Calculated properties

| compound | case | functional | result |
|---|---|---|---|
| the gas-phase ligand exchange MoF5 + SiH(CH3)3 → MoHF4 + SiF(CH3)3 | - | ωB97X-D3(BJ) | distance between the newly bonded Mo and H atoms in the first product 1.65 Å; Mayer bond order of the new Mo-H bond in the first product 0.97; Mo Hirshfeld charge (first product) 0.96 e; Si–F internuclear separation for the new bond in the second-listed product 1.62 Å; Mayer's bond order for the new silicon-fluorine bond in the second-listed product 1.07; Hirshfeld atomic charge of Si in the second reaction product 0.45 e |
| reactant complex of the gas-phase insertion MoH2(EtCp)2 + SiF2 → MoH(SiHF2)(EtCp)2 | singlet | ωB97X-D3(BJ) | Mo-H bond length (bond that breaks during the reaction) 1.70 Å; Mo–H Mayer BO (bond cleaved in the reaction) 0.67; Mo–Si distance (bond formed in the reaction) 3.11 Å; Mo–Si Mayer BO (bond made in the reaction) 0.44; Si–H distance (bond formed in the reaction) 1.94 Å; Si–H Mayer BO (bond made in the reaction) 0.21 |
| gas-phase protolysis MoHCp(CO)3 + CH3OH → Mo(CH3O)Cp(CO)3 + H2 | - | ωB97X-D3(BJ) | internuclear separation of the reacting Mo–H bond in the first reactant 1.70 Å; Mayer's bond order for the reacting molybdenum-hydrogen bond in the first-listed reactant 0.72; atomic charge of Mo in the first reactant from Hirshfeld population analysis 0.30 e; H–O bond length (reacting bond, second reactant) 0.96 Å; Mayer bond order of the reacting H-O bond in the second reactant 0.98 |
| MoBr4 + SiH(CH3)3 → MoHBr3 + SiBr(CH3)3 (gas-phase ligand exchange) | - | ωB97X-D3(BJ) | distance between the newly bonded Mo and H atoms in the first product 1.65 Å; Mayer bond order of the new Mo-H bond in the first product 0.97; Mo Hirshfeld charge (first product) 0.47 e; Si–Br internuclear separation for the new bond in the second-listed product 2.24 Å; Mayer's bond order for the new silicon-bromine bond in the second-listed product 1.06; Hirshfeld atomic charge of Si in the second reaction product 0.37 e |
| transition state of the gas-phase protolysis MoH2(EtCp)2 + HCl → MoH(EtCp)2Cl + H2 | singlet path | ωB97X-D3(BJ) | breaking molybdenum–hydrogen bond distance 2.35 Å; Mayer bond order of the breaking Mo–H bond 0.20; breaking hydrogen–chlorine bond distance 2.18 Å; Mayer bond order of the breaking H–Cl bond 0.08; d(Mo–Cl) of the forming bond 3.17 Å; Mayer bond order of the forming Mo-Cl bond 0.37 |